Simulation summary

Co5Al (#189), (10-10) slab, 14.9 Å thin film; GGA-PBEsol; electron work function: 4.57 eV
IrAuSn4, film with its surfaces parallel to the (101) planes, approximately 11 Å thick, {111} in cubic notation; rMS-RPBEl; electron work function: 4.05 eV
SrLaCo (#63), (001) slab, 3.9 Å thin film; HSE; electron work function: 2.37 eV
HfZr4C4 (I4/m), (100) surface, 11.1 Å film; r2SCAN+SOC; electron work function: 3.14 eV
TaCrN (P31m), (10-10) surface, 17.5 Å film; r²SCAN (remark: doubtful: a missing or small moment may come from starting with too little spin, or none); electron work function: 4.10 eV
LaYFe2CGe2 (#8), (010) slab, 4.0 Å thin film; GGA-PBEsol; electron work function: 3.67 eV
VSnS4 (#14), (001) slab, 9.3 Å thin film; PBEsol+SOC; electron work function: 4.79 eV
Ti5Rh4Pt (P4/mmm), (110) surface, 6.1 Å film; LDA; electron work function: 4.15 eV
La2Pd2Sn (P4/mbm), (100) surface, 11.7 Å film; HSE; electron work function: 2.54 eV
IrRh2NiAl4 (#166), (10-10) slab, 4.8 Å thin film; HISS; electron work function: 4.72 eV
Ru3PtGeSi3 (#99), (110) slab, 8.5 Å thin film; r2SCAN+SOC; electron work function: 4.84 eV
Ir2CoGe4, film with its surfaces parallel to the (110) planes, ca. 10 Å thick, in the ordered crystal's own setting; GGA-PBEsol; electron work function: 4.74 eV
La5Ir2Zn5 (#12), (100) slab, 5.7 Å thin film; BLYP; electron work function: 1.44 eV
Sc3SiSe2 (#71), (001) slab, 11.5 Å thin film; r2SCAN+D3(BJ)-ATM+SOC; electron work function: 3.05 eV
Cr2AlC (chromium aluminum carbide) (#166), (11-20) slab, 4.2 Å thin film; HSE12s (remark: doubtful); electron work function: 4.12 eV
Sr5Ca2 (C2/c), (001) surface, 10.6 Å film; v2-sregTM; electron work function: 2.64 eV
NiSe (nickel selenide) (#166), two-dimensional structure, 2L; r2SCAN+D3(BJ); electron work function: 4.85 eV
Fe6Ga2Al (#12), (100) slab, 7.9 Å thin film; HSE (remark: doubtful: the cells may differ in a second way, such as a distortion that only some of them made, so their differences needn't come from the stated change); electron work function: 3.57 eV
CoPd2 (#139), (001) slab, 11.1 Å thin film; HSE; electron work function: 4.67 eV
Cu7Al (#166), (11-20) slab, 5.2 Å thin film; HSE; electron work function: 4.15 eV
NbRuCu (#107), (110) slab, 9.1 Å thin film; HISS; electron work function: 4.59 eV
InBi2Se4 (#166), two-dimensional structure, 2L; rVV10; electron work function: 5.17 eV
Ba2Zn (#140), (101) slab, 8.2 Å thin film; GGA-PBEsol; electron work function: 2.53 eV
Au2Cu3Al2 (#12), (001) slab, 6.3 Å thin film; HSE; electron work function: 4.28 eV